crystal  space group  functional  result
VRhAs  #189  r²SCAN  electrons per atom (filled shells, As 4p) 3.7; band centre from the Fermi level (filled shells, As 4p) -4.96 eV
Cr5Sb4  #87  r²SCAN  electrons per atom (filled shells, Cr 3d) 5.0; band centre from the Fermi level (filled shells, Cr 3d) -1.95 eV; electrons per atom (filled shells, Sb 5s) 1.7; band centre from the Fermi level (filled shells, Sb 5s) -9.25 eV; electrons per atom (filled shells, Sb 5p) 3.6; band centre from the Fermi level (filled shells, Sb 5p) -2.80 eV